First-principles data

ordered InP₀.₄As₀.₂Sb₀.₄ (space group Imm2) by r2SCAN -> volume per atom 30 Å³/atom
ScIrGa (space group Pnma) by r2SCAN+rVV10 -> density of electronic states g(E) within roughly 0.4 eV on either side of the Fermi level 0.502 states/eV per atom
Ti₂Sn (space group P6₃/mmc), tin-site erbium, 25% Er by r2SCAN (remark: doubtful: the cells may be in different spin or electronic states, so their differences needn't come from the stated change) -> density of electronic states g(E) within roughly 0.4 eV on either side of the Fermi level 0.887 states/eV per atom
Ni₂Sn (space group P6₃/mmc) by HSE06 -> density of electronic states g(E) within roughly 0.2 eV on either side of the Fermi level 0.410 states/eV per atom
Sc₂Br₂Cl (space group C2/m), neutral scandium self-interstitial, 30-atom cell, from the pure elements by PET-OMat-S+D3(BJ) (machine-learned potential) -> ΔE_f 0.4 eV
CdSiN₂ (space group I-42d), (110) slab, 6.7 Å film by HISS+SOC -> computed smallest direct gap 3.462 eV
manganese antimonate (space group P-31m), (11-20) slab, 5.2 Å film by HSE06 (remark: doubtful: the cell's symmetry or starting geometry may have kept it from a lower structure) -> maximum local spin moment 2.740 μ_B
ordered K₀.₅Na₀.₅MgP (space group P4mm), neutral sodium-on-magnesium antisite defect, 24-atom cell, from the pure elements by LDA (remark: doubtful: it includes the strain energy of another functional's geometry) -> ΔE_f 1.7 eV
NiIn₂ (space group Fddd), (010) slab, 11.7 Å film by HSE06 -> density of electronic states g(E) within roughly 0.2 eV on either side of the Fermi level 0.344 states/eV per atom
Pt₂CuIn (space group I4/mmm) by r2SCAN -> volume per atom 15 Å³/atom
Hf₂NbCr₂C₅ (space group R3m), neutral hafnium-on-niobium antisite defect, 40-atom cell by r2SCAN -> avg. 1NN radial relaxation around the defect (+ outward, − inward) 0.030 Å, maximum atomic displacement in the host lattice 0.034 Å
RuCo₂Ni₂ (space group C2/m), (100) slab, 7.2 Å film by PBEsol+DMFT -> max. long-lived d moment (PM state) 0.873 μ_B, maximum instantaneous local moment of a d shell 1.650 μ_B, quasiparticle mass renormalization 2.114
MgPt2Al (space group I4/mmm), Ag substituting for Mg, 1 in 8 by PBEsol -> ΔE_sub 1.3 eV
HfTi₄N (space group P-1), neutral missing titanium atom (13-fold site), 36-atom cell by HISS -> density of electronic states g(E) within roughly 0.4 eV on either side of the Fermi level 0.503 states/eV per atom
Gd₃CuO₆ (space group P-1), (110) slab, 11.8 Å film by HSE06 -> maximum local spin moment 6.920 μ_B
Nb₅VMo₆Si₄ (space group C2) by PET-MAD-S 1.6 (machine-learned potential) -> volume per atom 15 Å³/atom